Simulation summary

| formula | case | method | remark | result |
|---|---|---|---|---|
| a free-standing (101) film of 5 cation layers cut from tetragonal (P42/nmc) Hf0.5Zr0.5O2 | indexed on a 3.6 × 3.6 × 5.2 Å cell, Hf and Zr in alternate planes, with 4 × (O added as a peroxide) on each face per 45 Å² cell | one-shot HSE06 on r2SCAN+rVV10 orbitals and geometries | this method missed its lab check; it may have no barrier to the lower form; only metastable; the k-mesh can miss a band edge | ionization energy from the bulk VBM at the surface with the higher vacuum level 8.98 eV; ionisation energy I from bulk Ev at the face with lower E_vac 8.52 eV |
| polar o-phase (Pca21) ZrO₂ (011) film with 8 layers of metal ions and vacuum on both sides | polar axis c, with 1 × (F⁻ added on the positive face and H⁺ added on the negative face) per 38 Å² cell | r2SCAN+rVV10 | the same calculation in HSE06 missed its lab check; sensitive to the arrangement of H; the k-mesh can miss a band edge | ionisation energy I from bulk Ev at the surface with positive bound charge 8.49 eV; ionisation energy from the bulk band edge (polarisation's negative face) 6.11 eV |
| polar o-phase (Pca21) HfO₂ (011) film with 8 layers of metal ions and vacuum on both sides | polar axis c, with 1 × (F⁻ added on the positive face and H⁺ added on the negative face) per 37 Å² cell | HSE06 on r2SCAN+rVV10 geometries | not checked against measurements; sensitive to the arrangement of H; the k-mesh can miss a band edge | ionisation energy of the positively polarised face 8.99 eV; ionisation energy at the polarisation's negative face 6.25 eV; EA (positive polar face) 4.05 eV; EA (negative polar face) 1.31 eV; calculated band gap (counting any surface states) 4.9 eV |
| substrate-free ultrathin film of anatase-type TiO₂ (parent space group I41/amd, (112) orientation, 6 cation layers) | bare | HSE06 on r2SCAN+rVV10 geometries | not checked against measurements; the k-mesh can miss a band edge | ionisation energy (mean of both faces) 8.94 eV; mean electron affinity of the two faces 5.09 eV; calculated band gap (counting any surface states) 3.8 eV |